With transition-state theory on r2SCAN+rVV10, we obtain for MoO2Cl2 adsorbed on a full inhibitor layer of 3-hexyne (bound by hexyne → C6H9* + ½ H2; 3.4 per nm²) on W (110), bare (in-plane cell area 1.48 nm², pressure of the gas 10 Pa) (remark: not checked against measurements; with estimated vibrations) a log10 of the equilibrium fractional coverage by the intact molecule, ignoring reactions (400 °C) of -8.8.
Calculations on (dimethylamino)trimethylsilane adsorbed on (101) face of α-cristobalite (SiO2) bearing 4.9 OCH3 groups per square nanometer (in-plane cell area 1.63 nm², pressure of the gas 10 Pa) with transition-state theory on HSE06-D3(BJ)//r2SCAN+rVV10 (remark: not checked against measurements; a lower, reacted state exists) yield a log10 of the equilibrium fractional coverage by the intact molecule, ignoring reactions (250 °C) of -9.6.